First-principles data

Ta<sub>4</sub>Al<sub>2</sub>CN (space group No. 162) | PBEsol | E<sub>f</sub>: -0.65 eV/atom